First-principles data

Task: estimate the r2SCAN result for the (110) face of strontium rhenium oxide SrReO$_{3}$ in C2/m, No. 12 (15.6 Å thin film).
Answer: ionization potential 3.49 eV

Task: estimate the r²SCAN+SOC result for the (100) face of thallium zinc fluoride Tl$_{2}$ZnF$_{4}$ in I4/mmm, No. 139 (4.1 Å thin film).
Answer: ionization potential 6.79 eV

Task: estimate the r²SCAN+rVV10 result for a sheet of ZrSSe in P2/m, No. 10 (2L).
Answer: ionization potential 6.22 eV

Task: estimate the HSE06+D3(BJ) result for a sheet of Hf5S6Se4 in C2/m (1 layer).
Answer: ionization potential 6.52 eV